Simulation summary

[transition-state theory on ωB97M-V//r2SCAN+rVV10] OH-terminated amorphous SiO₂ (4.1 OH nm⁻²), reaction [C11H19O2]* + HfCl4 → Cl* + [C11H19O2]HfCl3 at a full inhibitor layer of 2,2,6,6-tetramethyl-3,5-heptanedione (enol) (bound by Hthd + OH* → C11H19O2* + H2O; 1.4 per nm²), 1.45 nm² supercell, gas pressure 10 Pa (remark: not checked against measurements; an unconfirmed saddle; one patch of a glass that a learned potential made; the reference layer relaxed to a lower form; the slab has a lower form; with estimated vibrations): log10 of the net rate per site in s⁻¹, ignoring competing reactions (150 °C) = -15.3, log10 of the net rate per site in s⁻¹, ignoring competing reactions (250 °C) = -12.6, log10 of the net rate per site in s⁻¹, ignoring competing reactions (350 °C) = -10.7
[transition-state theory on r2SCAN+rVV10] clean (110) surface of tungsten, reaction Hf(NMe2)4 → C8H23HfN4* + H* (by C-H scission; Hf(NMe2)4 = tetrakis(dimethylamido)hafnium) at a full inhibitor layer of 2,2,6,6-tetramethyl-3,5-heptanedione (enol) (bound by Hthd → C11H19O2* + ½ H2; 1.3 per nm²), less one molecule per cell,, 1.48 nm² supercell, gas pressure 10 Pa (remark: not checked against measurements; with estimated vibrations): log10 of the net rate per site in s⁻¹, ignoring competing reactions (150 °C) = 4.1, log10 of the net rate per site in s⁻¹, ignoring competing reactions (250 °C) = 4.1, log10 of the net rate per site in s⁻¹, ignoring competing reactions (350 °C) = 4.0
[transition-state theory on r2SCAN+rVV10] amorphous Si₃N₄, surface groups: 4.3 NH₂/nm² + 4.3 NH/nm², reaction N-[C4H8O]* + Ru(EtCp)(dmpd) → N-Ru(EtCp)* + [C4H8O]dmpd* (Ru(EtCp)(dmpd) = (2,4-dimethylpentadienyl)(ethylcyclopentadienyl)ruthenium) at a full inhibitor layer of butanal (bound by butanal → C4H8O*; 0.9 per nm²), 1.16 nm² supercell, gas pressure 10 Pa (remark: not checked against measurements; crowded by its periodic images; from a constrained structure, not a true saddle; its edge-sharing tetrahedra may be unusually reactive; one patch of a glass that a learned potential made; the final products' energy is unknown; the slab has a lower form; with estimated vibrations): log10 of the net rate per site in s⁻¹, ignoring competing reactions (150 °C) = -66.7, log10 of the net rate per site in s⁻¹, ignoring competing reactions (250 °C) = -54.1, log10 of the net rate per site in s⁻¹, ignoring competing reactions (350 °C) = -45.5
[transition-state theory on rev-vdW-DF2//r2SCAN+rVV10] bare Ru(0001), reaction [C2H3O2]* + HfCl4 → Cl* + [C2H3O2]HfCl3* at a full inhibitor layer of acetic acid (bound by AcOH → C2H3O2* + ½ H2; 7.6 per nm²), less one molecule per cell,, 1.57 nm² cell, gas at 10 Pa (remark: not checked against measurements; a higher saddle may lie on the way; the product can fall back, so it assumes a further step that takes 1 s; with estimated vibrations): log10 of the net rate per site in s⁻¹, ignoring competing reactions (150 °C) = 1.7, log10 of the net rate per site in s⁻¹, ignoring competing reactions (250 °C) = 0.0, log10 of the net rate per site in s⁻¹, ignoring competing reactions (350 °C) = -2.1
[transition-state theory on rev-vdW-DF2//r2SCAN+rVV10] amorphous Al₂O₃ with 7.2 OH per nm² plus the O-WCl₄* groups left by O-H* + WCl₅ → O-WCl₄* + HCl, reaction WCl4* + H2 → WHCl3* + HCl, 1.11 nm² supercell, gas pressure 10 Pa (remark: not checked against measurements; one patch of a glass that a learned potential made; the precursor's own reaction is doubtful; the slab has a lower form): log10 of the net rate per site in s⁻¹, ignoring competing reactions (150 °C) = -9.9, log10 of the net rate per site in s⁻¹, ignoring competing reactions (250 °C) = -7.5, log10 of the net rate per site in s⁻¹, ignoring competing reactions (350 °C) = -5.9, log10 of the net rate per site in s⁻¹, ignoring competing reactions (450 °C) = -4.7